Simulation summary

* WAsBr [P6̄m2, No. 187], at 6 GPa: PBE+D3(BJ) density of states within about 0.2 eV of the Fermi energy 0.704 states/eV per atom
* B2 MnRh, +2% biaxial strain in the (001) plane, other dimensions held: revPBE density of states within about 0.2 eV of the Fermi energy 0.908 states/eV per atom, spin polarization near the Fermi level 77.03 %, highest spin moment of any atom 3.517 μ_B, E_strained − E_unstrained 12.42 meV per atom, mean in-plane normal stress in the tension-positive convention 6.796 GPa [observed: unstrained MnRh (tetragonal CuAu (L1_0) type, P4/mmm): ordered moment 2.3 μB (for Mn, 77 K, neutron diffraction)]
* Cu₄SnP₄ [P4̄3m, No. 215]: PBE+D3(BJ) density of states within about 0.2 eV of the Fermi energy 0.481 states/eV per atom
* InPb [Pm3̄m, No. 221], on the lattice of LiPb: PBEsol density of states within about 0.2 eV of the Fermi energy 0.430 states/eV per atom, mean carrier speed at the Fermi energy 14.58 10⁵ m/s, c11 127.3 GPa, c12 147.0 GPa, c44 49.73 GPa
* InGa₂AlSe₆ [R3, No. 146]: PBEsol (remark: doubtful) density of states within about 0.2 eV of the Fermi energy 0.013 states/eV per atom
* Li₂PbSn [P4/mmm, No. 123]: PBEsol (remark: doubtful: the k-mesh, or the interpolation on it, may be too coarse) density of states within about 0.2 eV of the Fermi energy 0.401 states/eV per atom, mean carrier speed at the Fermi energy 9.944 10⁵ m/s
* Ta5WN3 [Cm], -3% biaxial strain in the (100) plane, other dimensions held: SCAN density of states within about 0.2 eV of the Fermi energy 0.389 states/eV per atom
* Zr₂Cr₂WRe [C2/m, No. 12]: r2SCAN density of states within about 0.2 eV of the Fermi energy 0.513 states/eV per atom
* face-centered tetragonal indium metal: r2SCAN density of states within about 0.2 eV of the Fermi energy 0.442 states/eV per atom, mean carrier speed at the Fermi energy 15.27 10⁵ m/s
* MoSiC₂ [P4̄m2, No. 115], +3% biaxial strain in the (001) plane: PBEsol density of states within about 0.2 eV of the Fermi energy 0.661 states/eV per atom, mean carrier speed at the Fermi energy 3.904 10⁵ m/s, E_strained − E_unstrained 16.55 meV per atom, mean in-plane normal stress in the tension-positive convention 7.734 GPa
* Ag₅CuSn₂ [Pmm2, No. 25], +3% uniaxial strain along [100]: r2SCAN density of states within about 0.2 eV of the Fermi energy 0.272 states/eV per atom, uniaxial stress (+ tensile, − compressive) 1.862 GPa
* TiWCN [R3m]: WC density of states within about 0.2 eV of the Fermi energy 0.331 states/eV per atom, mean carrier speed at the Fermi energy 6.300 10⁵ m/s
* CaHfAs₂ [R3̄m, No. 166], +1% biaxial strain in the (0001) plane, other dimensions held: rev-vdW-DF2 density of states within about 0.2 eV of the Fermi energy 0.138 states/eV per atom, E_strained − E_unstrained 2.496 meV per atom, mean in-plane normal stress in the tension-positive convention 1.710 GPa
* CPb₃ [P4̄m2, No. 115]: PBE density of states within about 0.2 eV of the Fermi energy 0.523 states/eV per atom, mean carrier speed at the Fermi energy 6.344 10⁵ m/s
* Ni₄GeSi₃ [R3, No. 146], -0.75% biaxial strain in the (10-10) plane: LDA density of states within about 0.2 eV of the Fermi energy 0.351 states/eV per atom
* AgIn₂Sn₂ [I4/mmm, No. 139], +1% uniaxial strain along [110]: PBEsol density of states within about 0.2 eV of the Fermi energy 0.418 states/eV per atom, uniaxial stress (+ tensile, − compressive) 0.434 GPa